Computed values

Fe5CoTe6 (R-3, #148)
functional: DFT (PBEsol)
remark: doubtful
energy of mixing from CoTe and FeTe in the P63/mmc structure: 4.445 meV/atom
Poisson's ratio (Hill average): 0.262
longitudinal speed of sound in a polycrystal: 4.524 km/s
transverse speed of sound in a polycrystal: 2.569 km/s
elastic Debye temperature: 329.7 K